DFT results

Crystal & Case & Functional & Remark & E$_{vac}$ − E$_{VBM}$ averaged over both surfaces [eV] & Electron affinity averaged over both surfaces [eV] & Theoretical bandgap energy (counting any surface states) [eV] \\
\hline
a free-standing (101) film of 5 cation layers cut from tetragonal (P42/nmc) HfO2 & indexed on a 3.6 × 3.6 × 5.2 Å cell, with 3 HCl taken up on each face per 45 Å² cell & one-shot HSE06 on r2SCAN+rVV10 orbitals and geometries & not checked against measurements; it may have no barrier to the lower form; some molecules are loosely bound and turn easily; sensitive to the arrangement of H; only metastable; the k-mesh can miss a band edge & 8.55 & 2.75 & 5.80 \\